compound, system, functional, remark, result
alpha-aluminium oxide, "defect pair of substitutional chlorine on the oxygen site and substitutional gallium on the aluminum site, lowest-energy configuration for each charge state", HSE06, the supercell may bias an open shell's anisotropy; not checked against measurements, "thermodynamic transition level ε(+2/+1) relative to the valence band maximum at a hydrostatic volumetric strain of +1.5% 0.093 eV; CTL (+2/+1) referenced to the valence band edge, +2% in-plane biaxial strain on (001) 0.014 eV; CTL (+2/+1) from the valence band edge at -1% strain, [100] uniaxial loading, most favourable orientation 0.004 eV; CTL (+2/+1) from the valence band edge at +1% strain, [100] uniaxial loading, most favourable orientation 0.028 eV"
GaAs (gallium(III) arsenide), "defect pair of arsenic on the gallium site and substitutional tellurium on the arsenic site, lowest-energy configuration for each charge state", HSE06, a charge isn't stable at this strain, "thermodynamic transition level ε(+1/0) relative to the valence band maximum at a hydrostatic volumetric strain of +1.5% 1.290 eV; (+1/0) transition level above the valence band maximum under +2% biaxial (001) in-plane strain, for the lowest-energy orientation 1.115 eV; CTL (+1/0) from the valence band edge at +1% strain, [110] uniaxial loading, most favourable orientation 1.279 eV"
CdTe (cadmium telluride), "defect pair of a tellurium vacancy and a hydrogen interstitial defect, lowest-energy configuration for each charge state", HSE06, the pair may not be bound; not checked against measurements, "thermodynamic transition level ε(+3/+1) relative to the valence band maximum at a hydrostatic volumetric strain of +1.5% 0.206 eV; (+3/+1) transition level above the valence band maximum under +2% biaxial (001) in-plane strain, for the lowest-energy orientation 0.103 eV; CTL (+3/+1) from the valence band edge at -1% strain, [110] uniaxial loading, most favourable orientation 0.005 eV; CTL (+3/+1) from the valence band edge at +1% strain, [110] uniaxial loading, most favourable orientation 0.093 eV"